4H-SiC [P63mc], S on Si's site next to a vacancy of Si, in the lowest form on its migration path / r2SCAN meta-GGA (remark: a rival form or path lies close; not checked against measurements) / relaxation volume in charge state -2 with the Fermi level at the valence band maximum -0.9 Å³ / charge-state -2 relaxation volume, Fermi level pinned to the conduction band edge -1.7 Å³
amorphous InGaZnO4, O atom (bonded to 1 In, 1 Ga and 2 Zn at 1.85 to 2.22 Å), defect-free, quenched sample 5 / r2SCAN with semicore states (remark: such values missed their lab check; a learned potential made the glass) / nuclear quadrupole coupling constant C_Q of ¹⁷O 2.72 MHz
beta-Ga2O3 [C2/m], Li on Ga's site next to interstitial H, in its lowest form at each charge / DD-r2SCAN (remark: not checked against measurements) / relaxation volume of the defect with charge 0 2.6 Å³
α-cristobalite SiO2(101) with 4.9 single silanols per nm², etch step (*O)3TiF + HF(g) → (*O)2TiF2···*OH (HF adding across the Ti-O back bond; Ti in place of the reacting Si atom), 1.63 nm² cell / transition-state theory on r2SCAN+rVV10 (remark: this method missed its lab check on barriers) / log10 reaction rate (s⁻¹ per free site, from gas, 1 Torr, 250 °C) 4.5 / log10 reaction rate (s⁻¹ per free site, from gas, 1 Torr, 600 °C) 3.8 / log10 of the forward rate constant (s⁻¹) at 25 °C, starting from the adsorbed reactant 8.5 / log10 of the forward rate constant (s⁻¹) at 250 °C, starting from the adsorbed reactant 10.4 / log10 of the forward rate constant (s⁻¹) at 600 °C, starting from the adsorbed reactant 11.4
the reaction C2H5* → CH3* + CH2* on Ni-terminated δ-Ni2Si(100) (axes b < a < c) / RPBE//rev-vdW-DF2 (remark: not checked against measurements) / ΔE$_{rxn}$ (species adsorbed separately) 0.47 eV
a-InGaZnO (In:Ga:Zn = 3:1:1), Ga atom (bonded to 4 O at 1.84 to 2.00 Å), pristine, quenched model 4 / LAK on r2SCAN geometries (remark: such values missed their lab check; a learned potential made the glass) / ⁷¹Ga quadrupole coupling constant (C_Q) 24.8 MHz
antipolar o-ZrO$_{2}$ (Pbca) with 3.12% Ba cation substitution compensated by 1.56% vacancies on the O sublattice, epitaxially strained to the (001) plane of the polar phase at -2% biaxial strain, in its own lowest-energy orientation, single Zr$_{31}$BaO$_{63}$ SQS / r2SCAN+rVV10 / Bader charge of Ba (average) 1.54 e / Bader charge of Zr (average) 2.68 e / Bader charge of O (average) -1.34 e
gas-phase reaction SnCpCl3 → SnCl3 + Cp / PBE0-D3(BJ) (remark: not checked against measurements) / DH_298 (bond dissociation enthalpy) 210.4 kJ mol⁻¹ / ΔS of reaction at T = 298 K and p = 1 bar 190 J/(mol K)
Ti-doped orthorhombic Pbcn Hf$_{0.5}$Zr$_{0.5}$O$_{2}$ with 9.38% of cation sites doped, cell and ions relaxed to zero stress, single Zr$_{15}$Hf$_{14}$Ti$_{3}$O$_{64}$ SQS cell / r2SCAN+rVV10 (remark: not checked against measurements) / relative energy with respect to the ferroelectric Pca2_1 phase 54.2 meV per formula unit
reaction Ru(acac)* + O* → Ru* + CH3C(O)2CHC(CH3)O* on Ru(10-11), acac: acetylacetonate / rev-vdW-DF2 (remark: the saddle is only one stage's, and another may be higher; the barrier may be too low, as DFT didn't follow the whole path; DFT didn't follow the whole path; the saddle is mainly another motion than the bond's breaking) / breaking Ru-O bond distance at the TS 2.89 Å / TS C···O distance (bond formation) 1.43 Å / rigid-slab imaginary frequency at the first-order saddle point, given as a positive number 67 1/cm / net atomic Bader charges summed over the adsorbate in the transition state -1.40 e / zero-point energy correction to the forward activation energy 0.02 eV
Al(111) at a terrace loading of 8.2 F/nm², etch step *AlF + *F → AlF2(g) (the Al is an adatom, and takes F from the terrace), 1.10 nm² supercell / RPBE//r2SCAN+rVV10 (remark: not checked against measurements; other bonds change too; the open-shell product is less sure) / effective activation energy E$_{a}$,eff (largest uphill climb from any state to a later one, desorption included) 2.16 eV
5-layer stack of BN in Ab Ca Ab Ba Ab stacking, bottom-up stacking notation, uppercase anions / rev-vdW-DF2 with spin-orbit coupling (remark: not checked against measurements) / ⟨φ⟩_2 − ⟨φ⟩_1 (layer averages of the electrostatic potential at the atoms, numbered from the lowest layer) -103.1 mV / ⟨φ⟩_3 − ⟨φ⟩_2 (layer averages of the electrostatic potential at the atoms, numbered from the lowest layer) 136.0 mV / ⟨φ⟩_4 − ⟨φ⟩_3 (layer averages of the electrostatic potential at the atoms, numbered from the lowest layer) 2.9 mV / ⟨φ⟩_5 − ⟨φ⟩_4 (layer averages of the electrostatic potential at the atoms, numbered from the lowest layer) -28.4 mV
periodic bulk crystal of MgF$_{2}$ [P42/mnm], etch reaction MgF2(s) + Hacac(g) → MgF(acac)(g) + HF(g) / rev-vdW-DF2//r2SCAN+rVV10 (remark: only r2SCAN+rVV10 has a lab check's verdict) / overall reaction energy per atom removed 3.07 eV
bare W(110), reaction MoO2Cl2 → MoO2Cl* + Cl* at a full inhibitor layer of dichlorodimethylsilane (bound by SiMe2Cl2 → SiC2H6* + 2 Cl*; 2.0 per nm²), 1.48 nm² cell / r2SCAN+rVV10 (remark: the inhibitors move aside, over an unknown barrier) / net Bader charge of the reacting Mo atom at the TS 1.54 e / net Bader charge of the reacting Cl atom at the TS -0.61 e
clean TiN(100), reaction [C5H4N]* + Ru(chd)(CO)3 → [C5H4N]Ru(chd)(CO)2* + CO (Ru(chd)(CO)3 = tricarbonyl(1,3-cyclohexadiene)ruthenium) at a full inhibitor layer of pyridine (bound by pyridine → C5H4N* + ½ H2; 4.5 per nm²), 1.78 nm² slab cell, gas phase at 10 Pa / transition-state theory on rev-vdW-DF2//r2SCAN+rVV10 (remark: not checked against measurements; from a constrained structure, not a true saddle; its electronic state is in doubt; with estimated vibrations) / log10 of the rate constant from the adsorbed state in s⁻¹ at 250 °C -51.3
dissociation of adsorbed Cu(C$_{2}$H$_{5}$) into adsorbed Cu(C$_{2}$H$_{4}$) and H on Cu(111) / rev-vdW-DF2 (remark: the barrier may be too low, as DFT didn't follow the whole path) / breaking C-H bond distance at the TS 1.48 Å / rigid-slab imaginary frequency at the first-order saddle point, given as a positive number 1023 1/cm / net atomic Bader charges summed over the adsorbate in the transition state 0.08 e / zero-point energy correction to the forward activation energy -0.15 eV
gallium (Ga) [Cmcm, #63], orientation-averaged, single crystal, diffuse surface scattering (p = 0) / r2SCAN + a Boltzmann size-effect model (remark: not checked against measurements; the lattice has imaginary phonons at 295 K in one or more functionals) / ρ(295 K) of a square wire, w = h = 5 nm 25.5 μΩ cm / ρ(295 K) of a square wire, w = h = 10 nm 17.6 μΩ cm / ρ(295 K) of a square wire, w = h = 20 nm 13.6 μΩ cm / ρ(295 K) of a square wire, w = h = 50 nm 11.4 μΩ cm
HfO$_{2}$($\bar{1}$11) (monoclinic, hydroxylated, 2.3 terminal OH nm⁻² + 2.3 bridging OH nm⁻²), Al atom (bonded to O and 2 C, and to 2 O of the surface) of intact adsorbed AlMe2(OiPr), θ = 0.76 nm⁻² / r2SCAN ΔSCF on r2SCAN+rVV10 geometries (remark: not checked against measurements) / Al 2p3/2 core-level shift relative to Al bonded to O and 2 C in gas-phase AlMe2(OiPr) -1.14 eV / initial-state part of the Al 2p3/2 shift (relative to Al bonded to O and 2 C in gaseous AlMe2(OiPr)) 0.25 eV / final-state (screening) part of the Al 2p3/2 shift (relative to Al bonded to O and 2 C in gaseous AlMe2(OiPr)) -1.39 eV
reaction ScCp3* → ScCp2* + (Cp)* on Al/Sc-terminated Al3Sc(111) / optB88-vdW//rev-vdW-DF2 (remark: the same calculation in rev-vdW-DF2 missed its lab check; no saddle, as the path falls straight to the products) / barrier along the proposed path, relative to the adsorbed reactant 0.05 eV / barrier along the proposed path, relative to the gas-phase reactant -1.46 eV
CH$_{3}$NH_ad → CH$_{2}$NH_ad + H_ad on IrSi (011) (Si-terminated, axes b < a < c) / harmonic transition-state theory on rev-vdW-DF2 (remark: this method missed its lab check on barriers) / log10 k$_{f}$(200 °C) in s⁻¹ 4.5 / log10 k$_{f}$(300 °C) in s⁻¹ 5.7 / log10 k$_{f}$(400 °C) in s⁻¹ 6.6 / log10 of the reverse rate coefficient in s⁻¹ per surface site at 300 °C, for unit coverages of the reacting species 10.3
gaseous SbEt3, name: triethylantimony / ωB97M-V//ωB97X-D3(BJ) (remark: not checked against measurements) / ionization energy without geometry relaxation 8.02 eV / IE_ad 7.55 eV
2-atom Cu cluster on CH$_{3}$-terminated Si(111), with one CH$_{3}$ per top-layer Si atom, lowest total energy among the structures sampled, no cluster-surface reaction / rev-vdW-DF2 (remark: the same calculation in r2SCAN+rVV10 missed its lab check; an atom lies within the surface; may include a change of the surface itself; includes the cost of raising sunken adatoms to the surface) / average adatom–adatom binding energy per atom of the cluster, isolated-adatom reference (positive = attractive) -0.36 eV / reaction energy for cluster(N) → cluster(N−1) + isolated adatom, all adsorbed -0.72 eV
reaction Al(N(CH3)2)3* → Al(N(CH3)2)2* + N(CH3)2* on Al-terminated θ-CuAl2(001) / optB88-vdW//rev-vdW-DF2 (remark: the same calculation in rev-vdW-DF2 missed its lab check) / E$_{a}$ from the adsorbed reactant 0.84 eV / E$_{TS}$ relative to the gas-phase reactant -1.95 eV
the gas-phase dissociative electron attachment e⁻ + SiF4(thf) → SiF3(thf) + F⁻, thf: tetrahydrofuran / r2SCAN-D4//ωB97X-D3(BJ) (remark: not checked against measurements) / 0 K thermochemical threshold energy 3.41 eV
surface reaction Al(CH$_{3}$CH(CH$_{2}$)CH$_{3}$)2Cl(ads) → Al(CH$_{3}$CH(CH$_{2}$)CH$_{3}$)2(ads) + Cl(ads) on RhAl(110) with mixed Al/Rh termination / harmonic transition-state theory on RPBE//rev-vdW-DF2 / log10 of the reverse rate coefficient in s⁻¹ per surface site at 300 °C, for unit coverages of the reacting species 11.0 / log10 of the reaction probability per gas-surface collision at 300 °C -5.5
amorphous Al$_{2}$O$_{3}$ surface bearing 7.2 OH groups per nm², reaction Hf(NEtMe)4 → Hf(NEtMe)3* + NEtMe* (Hf(NEtMe)4 = tetrakis(ethylmethylamido)hafnium), surface cell area 2.22 nm² / r2SCAN+rVV10 (remark: this method missed its lab check on barriers; includes a surface proton's move; one patch of a glass that a learned potential made; the slab has a lower form) / E$_{a}$ from the adsorbed state 1.00 eV
amorphous Al2O3 between Mo(110) electrodes, O atom (bonded to 4 Al at 1.90 to 2.06 Å; 3.7 Å into the amorphous Al2O3 from the electrode's outer plane) in a stack / r2SCAN meta-GGA (remark: one small model of the interface; the stack has a lower, rebuilt form) / q$_{Bader}$(O) in the ground state -1.77 e / number of screening electrons drawn onto the core-hole atom in states within roughly 1 eV of the Fermi energy -0.01
freestanding (010)-oriented monoclinic Hf$_{0.5}$Zr$_{0.5}$O$_{2}$ (P21/c) thin film with a thickness of 6 cation layers, alternating Hf and Zr planes, 1 O replaced by NH per 27 Å² cell on each surface / r2SCAN+rVV10 (remark: not checked against measurements) / cation layer 1 effective coordination number (layers numbered from the surface, mean of top and bottom) 5.4 / cation layer 2 effective coordination number (layers numbered from the surface, mean of top and bottom) 6.55 / cation layer 3 effective coordination number (layers numbered from the surface, mean of top and bottom) 6.6
H absorbed interstitially just under the (111) surface of Rh, hydrogen overlayer of 14.2 atoms/nm² (8 per cell), most loosely bound atom at its most stable interstitial site within a depth of 2.15 Å, others left adsorbed / RPBE on rescaled rev-vdW-DF2 geometries (remark: the same calculation in rev-vdW-DF2 missed its lab check on pure metals) / energy relative to adsorbed H 0.60 eV
wurtzite gallium nitride [P6$_{3}$mc, #186], W$_{\mathrm{i}}$, spin-polarized, total moment 1 μB at charge state +3 and 2 μB at charge state +2, not the lowest-energy structure but a metastable one at charge state +3 / HISS (remark: the carrier changes its orbital on the way; such barriers missed their lab check, and real ones can be far lower) / classical barrier for electron capture at charge state +3 (configuration-coordinate diagram) 0.97 eV / Marcus barrier for electron capture in charge state +3 1.12 eV / Marcus-theory energy barrier to hole capture, initial charge +2 0.30 eV
In-O cleavage by HCl(aq) in a model of In silicate (cluster: [In(OH)$_{3}$-OSi(OH)$_{3}$]⁻), 3 additional explicit water molecules, 1 M pre-associated etchant, alternative to the lowest pathway found, incoming group binds to the metal first / r2SCAN-D4/SMD//B3LYP-D4 (remark: this method missed its lab check; the metal has fewer neighbors than in many solids, so may react far more easily than its film; the metal may hold too few waters; ωB97M-V's barriers on metals are below measured ones; forms with a further bridge, which can be much lower, were left out) / Δ‡G at 25 °C (greatest increase from the reactants or any preceding local minimum) 28.7 kJ mol⁻¹
reaction Mo((CH3)3CN)2(N(CH3)2)2* → Mo((CH3)3CN)2(CH3NCH2)(N(CH3)2)* + H* on Mo(110) precovered with 9.1 O per nm², supercell area of 1.75 nm² / harmonic transition-state theory on r2SCAN+rVV10//rev-vdW-DF2 (remark: the same calculation in rev-vdW-DF2 missed its lab check on clean surfaces' barriers; the layer rearranges into a higher form than its reference, and a lower one may exist; the barrier may be too high, as the path starts above the reactants' lowest state; may be too fast, as any rise to the separated fragments isn't counted) / log10 k$_{f}$(200 °C) in s⁻¹ 7.7 / log10 k$_{f}$(300 °C) in s⁻¹ 8.6 / log10 k$_{f}$(400 °C) in s⁻¹ 9.3